DFT results

Crystal  Symmetry  Theory  Result
Zn<sub>5</sub>Au<sub>2</sub>Ru  #139  DFT-r2SCAN  absolute value of eQV_zz/h at the gold nucleus 94.6 MHz; highest NQR transition frequency for Au 47.3 MHz
AlZn<sub>3</sub>Pt<sub>4</sub>Ca<sub>2</sub>  #115  DFT-r2SCAN  absolute value of eQV_zz/h at the aluminum nucleus 0.209 MHz; highest NQR transition frequency for Al 0.063 MHz
Ga<sub>3</sub>Ir<sub>2</sub>Sr<sub>2</sub>  #12  DFT-r2SCAN  absolute value of eQV_zz/h at the iridium nucleus 543 MHz; highest NQR transition frequency for Ir 292 MHz
Sc5Mg2Ir2In  P4/mbm  DFT-r2SCAN  absolute value of eQV_zz/h at the iridium nucleus 404 MHz; highest NQR transition frequency for Ir 217 MHz